Computed values

Cs3YTh2Te6 [C2/m] by r²SCAN+rVV10 => D(EF) 0.53 per eV per atom
ordered TaW₀.₇₅Mo₀.₂₅ [#47] by DFT (r2SCAN) => D(EF) 0.78 per eV per atom
EuPtGa [#62] by DFT (r2SCAN) => D(EF) 0.98 per eV per atom
Ba₂AuTeSe₅ [#36] by r²SCAN+rVV10 => D(EF) 0.20 per eV per atom
MoNi2Pd5 [Pbam] by DFT (r2SCAN) => D(EF) 0.76 per eV per atom
Sc₂HfZn₂ [#63] by DFT (r2SCAN) => D(EF) 0.92 per eV per atom
La₈CoGa₃ [#186] by DFT (r2SCAN) => D(EF) 0.39 per eV per atom
ScZrNiCu [#38] by DFT (r2SCAN) => D(EF) 0.73 per eV per atom
Ta₃Mo₅ [#10] by DFT (r2SCAN) => D(EF) 0.49 per eV per atom
W₇O₁₇(PO₄)₂ [#14] by r²SCAN+U => D(EF) 0.061 per eV per atom
Sr₃Ga₁₁ [#71] by DFT (r2SCAN) => D(EF) 0.33 per eV per atom
Rh₂PdGe₂ [#127] by DFT (r2SCAN) => D(EF) 0.38 per eV per atom
PdInGa [Pnma] by DFT (r2SCAN) => D(EF) 0.32 per eV per atom
V2WAl [P4/mmm] by DFT (r2SCAN) => D(EF) 0.56 per eV per atom
Ba₂Pd₆AlB [#166] by DFT (r2SCAN) => D(EF) 0.42 per eV per atom
B82-Zr₂Al by DFT (r2SCAN) => D(EF) 0.84 per eV per atom
PdPt₂Au₈ [#12] by DFT (r2SCAN) => D(EF) 0.29 per eV per atom
Y2FePt3Ge4 [P-4m2] by DFT (r2SCAN) => D(EF) 0.44 per eV per atom
VRuIrZn [#216] by DFT (r2SCAN) => D(EF) 0.14 per eV per atom
Ti₄SnBi [#12] by DFT (r2SCAN) => D(EF) 0.61 per eV per atom
SrMgAl [C2/m] by DFT (r2SCAN) => D(EF) 0.61 per eV per atom
CaPt₂ZnAl [#119] by DFT (r2SCAN) => D(EF) 0.35 per eV per atom
MnIr₃Zn₂ [#65] by DFT (r2SCAN) => D(EF) 0.53 per eV per atom
Sr₃Al₄Si₂ [#12] by DFT (r2SCAN) => D(EF) 0.32 per eV per atom